AuCu3-type YIn3 (J ∥ [100] on (001), single crystal, Fuchs-Sondheimer-type diffuse surfaces with p = 0) was studied in r2SCAN + a Boltzmann size-effect model (remark: not checked against measurements; its bulk resistivity comes from a calculation that missed its lab check), where its 295 K resistivity of a 5 nm-thick film equals 24.0 μΩ·cm, its 295 K resistivity of a 10 nm-thick film equals 19.0 μΩ·cm and its 295 K resistivity of a 20 nm-thick film equals 16.1 μΩ·cm.

Within r2SCAN + a Boltzmann size-effect model, CrB-type HfAl (space group #63) ((011)-oriented single crystal, current in the (011) plane at 90° to [100], completely diffuse boundary scattering at the surfaces) (remark: not checked against measurements; its bulk resistivity comes from a calculation that missed its lab check) is found to have a 295 K resistivity of a 5 nm-thick film of 61.4 μΩ·cm, a 295 K resistivity of a 10 nm-thick film of 52.2 μΩ·cm and a 295 K resistivity of a 20 nm-thick film of 47.4 μΩ·cm.

tetragonal Pd5AgP (space group #123) (orientation-averaged, single crystal, diffuse surface scattering (p = 0)) was studied in r2SCAN with spin–orbit coupling + a Boltzmann size-effect model (remark: not checked against measurements; its bulk resistivity comes from a calculation that missed its lab check), where its 295 K resistivity of a 5 nm-thick film equals 22.5 μΩ·cm, its 295 K resistivity of a 10 nm-thick film equals 16.5 μΩ·cm, its 295 K resistivity of a 20 nm-thick film equals 13.2 μΩ·cm and its 295 K resistivity of a 50 nm-thick film equals 11.2 μΩ·cm.

antifluorite dirhodium phosphide (orientation-averaged, single crystal, diffuse surface scattering (p = 0)) was studied in r2SCAN + a Boltzmann size-effect model (remark: not checked against measurements; its bulk resistivity comes from a calculation that missed its lab check), where its 295 K resistivity of a 5 nm-thick film equals 11.9 μΩ·cm, its 295 K resistivity of a 10 nm-thick film equals 8.21 μΩ·cm, its 295 K resistivity of a 20 nm-thick film equals 6.10 μΩ·cm and its 295 K resistivity of a 50 nm-thick film equals 4.72 μΩ·cm.

Within r2SCAN + a Boltzmann size-effect model, cubic Li2AuGa (space group #216) (orientation-averaged, single crystal, diffuse surface scattering (p = 0)) (remark: not checked against measurements; its bulk resistivity comes from a calculation that missed its lab check) is found to have a 295 K resistivity of a 5 nm-thick film of 16.8 μΩ·cm, a 295 K resistivity of a 10 nm-thick film of 12.7 μΩ·cm, a 295 K resistivity of a 20 nm-thick film of 10.6 μΩ·cm and a 295 K resistivity of a 50 nm-thick film of 9.27 μΩ·cm.

hexagonal SrPt3Al2 (space group #191) (J ∥ [0001] on (10-10), single crystal, Fuchs-Sondheimer-type diffuse surfaces with p = 0) was studied in PBEsol + a Boltzmann size-effect model (remark: not checked against measurements; its bulk resistivity comes from a calculation that missed its lab check; the lattice has imaginary phonons at 295 K in one or more functionals), where its 295 K resistivity of a 5 nm-thick film equals 7.94 μΩ·cm, its 295 K resistivity of a 10 nm-thick film equals 6.54 μΩ·cm and its 295 K resistivity of a 20 nm-thick film equals 5.80 μΩ·cm.

h-Al2Ti (top surface (011), transport along [100], monocrystalline, completely diffuse boundary scattering, cell chosen with a < b) was studied in r2SCAN + a Boltzmann size-effect model (remark: not checked against measurements; its bulk resistivity comes from a calculation that missed its lab check), where its 295 K resistivity of a 5 nm-thick film equals 22.6 μΩ·cm, its 295 K resistivity of a 10 nm-thick film equals 17.3 μΩ·cm and its 295 K resistivity of a 20 nm-thick film equals 14.6 μΩ·cm.

tetragonal YCo2B2 (space group #139) (J ∥ [010] on (100), single crystal, Fuchs-Sondheimer-type diffuse surfaces with p = 0) was studied in r2SCAN + a Boltzmann size-effect model (remark: not checked against measurements; its bulk resistivity comes from a calculation that missed its lab check), where its 295 K resistivity of a 5 nm-thick film equals 24.8 μΩ·cm, its 295 K resistivity of a 10 nm-thick film equals 20.0 μΩ·cm and its 295 K resistivity of a 20 nm-thick film equals 17.3 μΩ·cm.

Within r2SCAN + a Boltzmann size-effect model, hexagonal CaPt5 (space group #191) ((10-10)-oriented single crystal, current in the (10-10) plane at 90° to [0001], completely diffuse boundary scattering at the surfaces) (remark: not checked against measurements; its bulk resistivity comes from a calculation that missed its lab check) is found to have a 295 K resistivity of a 5 nm-thick film of 33.1 μΩ·cm, a 295 K resistivity of a 10 nm-thick film of 27.2 μΩ·cm and a 295 K resistivity of a 20 nm-thick film of 23.8 μΩ·cm.

Within r2SCAN + a Boltzmann size-effect model, orthorhombic dinickel silicide (J ∥ [1-10] on (110), single crystal, Fuchs-Sondheimer-type diffuse surfaces with p = 0) (remark: not checked against measurements; its bulk resistivity comes from a calculation that missed its lab check) is found to have a 295 K resistivity of a 5 nm-thick film of 30.3 μΩ·cm, a 295 K resistivity of a 10 nm-thick film of 23.5 μΩ·cm and a 295 K resistivity of a 20 nm-thick film of 20.1 μΩ·cm.

Within r2SCAN + a Boltzmann size-effect model, Al8Mo3 (space group C2/m) ((111) top surface, current in that plane and perpendicular to [1-10], single crystal with fully diffuse surfaces) (remark: not checked against measurements; its bulk resistivity comes from a calculation that missed its lab check; it has a gap in HSE06, so may be no metal) is found to have a 295 K resistivity of a 5 nm-thick film of 583 μΩ·cm, a 295 K resistivity of a 10 nm-thick film of 423 μΩ·cm and a 295 K resistivity of a 20 nm-thick film of 328 μΩ·cm.

RhBe (space group Pm-3m) ((111) top surface, current along [10-1], single crystal with fully diffuse surfaces) was studied in r2SCAN + a Boltzmann size-effect model (remark: not checked against measurements; its bulk resistivity comes from a calculation that missed its lab check), where its 295 K resistivity of a 5 nm-thick film equals 11.5 μΩ·cm, its 295 K resistivity of a 10 nm-thick film equals 8.80 μΩ·cm and its 295 K resistivity of a 20 nm-thick film equals 7.33 μΩ·cm.

tetragonal Mg2Rh (space group #139) (orientation-averaged, single crystal, diffuse surface scattering (p = 0)) was studied in r2SCAN + a Boltzmann size-effect model (remark: not checked against measurements; its bulk resistivity comes from a calculation that missed its lab check), where its 295 K resistivity of a 5 nm-thick film equals 18.0 μΩ·cm, its 295 K resistivity of a 10 nm-thick film equals 12.4 μΩ·cm, its 295 K resistivity of a 20 nm-thick film equals 9.36 μΩ·cm and its 295 K resistivity of a 50 nm-thick film equals 7.36 μΩ·cm.

Within RPBE + a Boltzmann size-effect model, CaCu5-type YCu5 (space group P6/mmm) (averaged over orientations, single crystal with fully diffuse surfaces) (remark: not checked against measurements; its bulk resistivity comes from a calculation that missed its lab check) is found to have a 295 K resistivity of a 5 nm-thick film of 22.6 μΩ·cm, a 295 K resistivity of a 10 nm-thick film of 16.9 μΩ·cm, a 295 K resistivity of a 20 nm-thick film of 13.9 μΩ·cm and a 295 K resistivity of a 50 nm-thick film of 12.2 μΩ·cm.

Within r2SCAN + a Boltzmann size-effect model, orthorhombic NbPd2 (space group #71) (J ∥ [100] on (001), single crystal, Fuchs-Sondheimer-type diffuse surfaces with p = 0) (remark: not checked against measurements; its bulk resistivity comes from a calculation that missed its lab check) is found to have a 295 K resistivity of a 5 nm-thick film of 12.4 μΩ·cm, a 295 K resistivity of a 10 nm-thick film of 11.0 μΩ·cm and a 295 K resistivity of a 20 nm-thick film of 10.2 μΩ·cm.

Within r2SCAN + a Boltzmann size-effect model, ε-Au3In (top surface (010), transport along [100], monocrystalline, completely diffuse boundary scattering, cell chosen with a < b) (remark: not checked against measurements; its bulk resistivity comes from a calculation that missed its lab check) is found to have a 295 K resistivity of a 5 nm-thick film of 18.4 μΩ·cm, a 295 K resistivity of a 10 nm-thick film of 13.5 μΩ·cm and a 295 K resistivity of a 20 nm-thick film of 11.2 μΩ·cm.

Within PBEsol + a Boltzmann size-effect model, tetragonal CaRh2Ge2 (space group #139) (orientation-averaged, single crystal, diffuse surface scattering (p = 0)) (remark: not checked against measurements; its bulk resistivity comes from a calculation that missed its lab check) is found to have a 295 K resistivity of a 5 nm-thick film of 32.0 μΩ·cm, a 295 K resistivity of a 10 nm-thick film of 23.5 μΩ·cm, a 295 K resistivity of a 20 nm-thick film of 18.9 μΩ·cm and a 295 K resistivity of a 50 nm-thick film of 16.0 μΩ·cm.

hcp rhenium (space group #194) (orientation-averaged, single crystal, diffuse surface scattering (p = 0)) was studied in PBEsol + a Boltzmann size-effect model (remark: the lattice has imaginary phonons at 295 K in one or more functionals), where its 295 K resistivity of a 5 nm-thick film equals 18.9 μΩ·cm, its 295 K resistivity of a 10 nm-thick film equals 15.7 μΩ·cm, its 295 K resistivity of a 20 nm-thick film equals 14.1 μΩ·cm and its 295 K resistivity of a 50 nm-thick film equals 13.1 μΩ·cm.

hexagonal LaCu2 (space group #191) (orientation-averaged, single crystal, diffuse surface scattering (p = 0)) was studied in r2SCAN + a Boltzmann size-effect model (remark: not checked against measurements; its bulk resistivity comes from a calculation that missed its lab check), where its 295 K resistivity of a 5 nm-thick film equals 31.8 μΩ·cm, its 295 K resistivity of a 10 nm-thick film equals 25.8 μΩ·cm, its 295 K resistivity of a 20 nm-thick film equals 22.8 μΩ·cm and its 295 K resistivity of a 50 nm-thick film equals 21.1 μΩ·cm.

Within PBEsol + a Boltzmann size-effect model, B19 MoRh (space group #51) ((001)-oriented single crystal, current in the (001) plane at 90° to [010], completely diffuse boundary scattering at the surfaces) (remark: not checked against measurements; its bulk resistivity comes from a calculation that missed its lab check; the lattice has imaginary phonons at 295 K in one or more functionals) is found to have a 295 K resistivity of a 5 nm-thick film of 16.3 μΩ·cm, a 295 K resistivity of a 10 nm-thick film of 14.0 μΩ·cm and a 295 K resistivity of a 20 nm-thick film of 12.7 μΩ·cm.

C14 ScRu2 (orientation-averaged, single crystal, diffuse surface scattering (p = 0)) was studied in PBEsol + a Boltzmann size-effect model (remark: not checked against measurements; its bulk resistivity comes from a calculation that missed its lab check), where its 295 K resistivity of a 5 nm-thick film equals 70.2 μΩ·cm, its 295 K resistivity of a 10 nm-thick film equals 64.2 μΩ·cm, its 295 K resistivity of a 20 nm-thick film equals 61.4 μΩ·cm and its 295 K resistivity of a 50 nm-thick film equals 59.8 μΩ·cm.

MnP-type palladium monosilicide (space group #62) (orientation-averaged, single crystal, diffuse surface scattering (p = 0)) was studied in r2SCAN + a Boltzmann size-effect model (remark: not checked against measurements; its bulk resistivity comes from a calculation that missed its lab check), where its 295 K resistivity of a 5 nm-thick film equals 29.0 μΩ·cm, its 295 K resistivity of a 10 nm-thick film equals 22.2 μΩ·cm, its 295 K resistivity of a 20 nm-thick film equals 18.5 μΩ·cm and its 295 K resistivity of a 50 nm-thick film equals 16.5 μΩ·cm.

LuNi4B (space group P6/mmm) (averaged over orientations, single crystal with fully diffuse surfaces) was studied in PBEsol + a Boltzmann size-effect model (remark: not checked against measurements; its bulk resistivity comes from a calculation that missed its lab check), where its 295 K resistivity of a 5 nm-thick film equals 39.3 μΩ·cm, its 295 K resistivity of a 10 nm-thick film equals 30.2 μΩ·cm, its 295 K resistivity of a 20 nm-thick film equals 25.3 μΩ·cm and its 295 K resistivity of a 50 nm-thick film equals 22.4 μΩ·cm.

Within r2SCAN + a Boltzmann size-effect model, NiAs-type nickel bismuthide (space group #194) (J ∥ [11-20] on (0001), single crystal, Fuchs-Sondheimer-type diffuse surfaces with p = 0) (remark: not checked against measurements; its bulk resistivity comes from a calculation that missed its lab check) is found to have a 295 K resistivity of a 5 nm-thick film of 20.0 μΩ·cm, a 295 K resistivity of a 10 nm-thick film of 14.8 μΩ·cm and a 295 K resistivity of a 20 nm-thick film of 12.0 μΩ·cm.